DFT results

With r²SCAN+D3(BJ)-ATM, we obtain for a neutral vacancy on the Cd sublattice (next to 3 S and 1 Se) in Cd₃Zn₂SSe₄ (Cm) (30 atoms per supercell) (remark: doubtful: the moment doesn't fit the electron count, so bands are partly filled on this k-mesh) a net spin moment of the cell of 1 μB and a largest spin moment on one atom of 0.382 μB.